DFT results

At the DD-PBE0 on HSE06 geometries level, an Al_{Zr}-La_{Zr} pair in baddeleyite (ZrO2) (charge -1, spin 1/2, about C1 symmetry, nucleus: Zr with 7 O at 2.08 to 2.22 Å, 3.1 Å from the atom with the most spin) (remark: this charge is never the stable one) shows a quadrupole interaction constant eQV_zz/h for zirconium-91 of -21.9 MHz and a Voronoi spin population of the atom of -0.005 electrons.